Computed values

When TaV2Be16C10 (P4/mmm) is calculated with r²SCAN, the volume per atom is 7.4 Å3/atom.
We ran r²SCAN on Cr2O4Sr (Pmmn, orthorhombic) and found that its site magnetic moment (max.) is 2.38 μB, its net magnetization is 0.00 T and its energy of the lowest non-ferromagnetic order relative to the ferromagnetic state is -45 meV per magnetic atom.
When Fr2RbSb (F-43m, cubic) is calculated with HSE, the calculated energy gap is 0.88 eV.
When MnTa3Ti4 (Im-3m, cubic) is calculated with r²SCAN, the density ρ is 9.61 g/cm^3, the decomposition energy (negative if stable) is 128 meV atom⁻¹, the E_coh per atom is 5.64 eV/atom and the N(EF) is 1.26 per eV per atom.